Simulation summary

We ran HSE06 on Cs3Mo2N5 [R-3c, no. 167] (element: Cs) and found that its average binding energy per Cs atom in the voids is 0.39 eV, its volumetric swelling on cesium uptake is 0.9 % and its computed bandgap of the Cs-filled structure is 0.00 eV.